According to r2SCAN+rVV10, the reaction Si-H + NH3 → Si-NH2 + H2 of one molecule with one Si-H bond in amorphous hydrogenated silicon carbonitride (a-SiCN:H) containing 39 at.% hydrogen (Si₃₆N₂₂C₂₈H₅₄ model) (cleavage of one 1.49 Å bond chosen for a low-lying transition state, between an attacked Si bonded to 1 H, 1 N and 2 C and a leaving H bonded to 1 Si) (remark: the glass is a bond-switching model) has a zero-point energy correction to the pre-reaction complex energy (relative to the free gas and the empty glass) of 0.08 eV and a ZPE correction to the reaction energy (relative to the free gas and the empty glass, by-product removed to the gas phase) of -0.18 eV.

At the r2SCAN+rVV10 level, the reaction Si-O + H2 → Si-H + H-O of one molecule with one Si-O bond in organosilicate glass (SiCOH) with two methyl groups to three Si (modelled as Si27C18O45H54) (at one 1.64 Å bond picked for a low transition state, with the attacked Si bonded to 3 O and 1 C, and the leaving O to 2 Si at an angle of 127° to the bond) (remark: the glass is a bond-switching model) shows a zero-point energy correction to the pre-reaction complex energy (relative to the free gas and the empty glass) of 0.07 eV, a ZPE correction to the barrier measured from the separated reactants (free gas and empty glass) of 0.11 eV and a ZPVE contribution to the reaction energy ΔE_r (w.r.t. the gas-phase reactant and guest-free glass) of 0.23 eV.

At the r2SCAN+rVV10 level, the reaction Si-O + HF → Si-F + H-O of one molecule with one Si-O bond in PSG with a 1:8 P:Si atomic ratio (modeled as Si₃₂P₄O₇₄) (for one 1.63 Å Si–O bond selected for low product energy, attacked Si coordinated by 4 O, leaving O by 2 Si, Si–O–Si angle 156°) (remark: the glass is a bond-switching model) shows a zero-point energy correction to the pre-reaction complex energy (relative to the free gas and the empty glass) of 0.09 eV, a ZPE correction to the barrier measured from the separated reactants (free gas and empty glass) of 0.01 eV and a ZPVE contribution to the reaction energy ΔE_r (w.r.t. the gas-phase reactant and guest-free glass) of 0.11 eV.

According to r2SCAN+rVV10, the reaction Si-H + HF → Si-F + H2 of one molecule with one Si-H bond in amorphous SiC:H with a hydrogen content of 42 at.% (simulation cell Si₄₀C₄₄H₆₀) (for one 1.49 Å bond picked to give a low-energy transition state, where H bonded to 1 Si is displaced from a four-coordinate Si (H at 1.49 Å, C at 1.85, 1.93 and 1.97 Å)) (remark: the glass is a bond-switching model) has a zero-point energy correction to the pre-reaction complex energy (relative to the free gas and the empty glass) of 0.06 eV, a ZPE correction to the barrier measured from the separated reactants (free gas and empty glass) of -0.02 eV and a ZPE correction to the reaction energy (relative to the free gas and the empty glass, by-product removed to the gas phase) of -0.14 eV.

At the r2SCAN+rVV10 level, the reaction Si-O + NH3 → Si-NH2 + H-O of one molecule with one Si-O bond in amorphous Si2N2O (at one 1.61 Å bond picked as typical, with the attacked Si bonded to 1 O and 3 N, and the leaving O to 2 Si at an angle of 163° to the bond) (remark: a learned potential made the glass; other bonds change too) shows a zero-point energy correction to the pre-reaction complex energy (relative to the free gas and the empty glass) of 0.18 eV and a ZPVE contribution to the reaction energy ΔE_r (w.r.t. the gas-phase reactant and guest-free glass) of 0.15 eV.

At the r2SCAN+rVV10 level, the reaction Si-O + HF → Si-F + H-O of one molecule with one Si-O bond in a-SiO₂ (1 OH per 6 Si, Si₃₆O₇₅H₆ supercell) (for one 1.62 Å Si–O bond selected for low product energy, attacked Si coordinated by 4 O, leaving O by 2 Si, Si–O–Si angle 138°) (remark: the glass is a bond-switching model) shows a zero-point energy correction to the pre-reaction complex energy (relative to the free gas and the empty glass) of 0.07 eV, a ZPE correction to the barrier measured from the separated reactants (free gas and empty glass) of -0.01 eV and a ZPVE contribution to the reaction energy ΔE_r (w.r.t. the gas-phase reactant and guest-free glass) of 0.09 eV.

According to r2SCAN+rVV10, the reaction Si-Si + NH3 → Si-NH2 + H-Si of one molecule with one Si-Si bond in amorphous hydrogenated silicon with 10 at.% hydrogen content (simulated as H₁₂Si₁₀₈) (at one representative 2.33 Å bond, attacked Si coordinated to 4 Si, leaving Si coordinated to 4 Si at 98°, 99° and 102° to that bond) (remark: a learned potential made the glass; some cells of the glass have a lower form) has a zero-point energy correction to the pre-reaction complex energy (relative to the free gas and the empty glass) of 0.07 eV.